With PET-OMat-S (machine-learned potential), we obtain for a neutral missing Ti atom in AlTi2HfN (Cmcm) (30-site supercell, all Δμ = 0 relative to the elemental phases) an E_f of 3.31 eV.
Calculations on a neutral Zn vacancy (site 5 of 5) in Hg2Zn5Se2Te5 (P1) (28-atom cell, from the pure elements) with LDA (remark: doubtful: it includes the strain energy of another functional's geometry) yield an E_f of 2.23 eV.
With PET-OMat-S (machine-learned potential), we obtain for a neutral Co vacancy in Co3Cu3S8 (R-3m) (28-atom cell, from the pure elements) an E_f of 2.96 eV.
With OFR2, we obtain for a neutral missing S atom (site 2 of 2) in Cu2SrBaS2F2 (P4mm) (32-site supercell, all Δμ = 0 relative to the elemental phases) (remark: doubtful: it includes the strain energy of another functional's geometry) an E_f of 3.28 eV.
With PBEsol, we obtain for neutral antisite Mn on the Cr sublattice in AlCr3Mn2Se8 (R-3m) (28-site supercell, all Δμ = 0 relative to the elemental phases) an E_f of 0.49 eV.
With r²SCAN, we obtain for a neutral Al vacancy in Al2BiSbO8 (Cmmm) (24-atom cell, from the pure elements) an E_f of 14.05 eV.
Calculations on neutral antisite Ga on the As sublattice in Ga2PAs (P-4m2) (32-site supercell, all Δμ = 0 relative to the elemental phases) with PET-OMat-S (machine-learned potential) yield an E_f of 1.86 eV.
With AM05, we obtain for neutral antisite Sn on the Ge sublattice (4-fold site) in SnZn4La2Ge3 (P-4m2) (30-site supercell, all Δμ = 0 relative to the elemental phases) (remark: doubtful: it includes the strain energy of another functional's geometry) an E_f of 0.14 eV.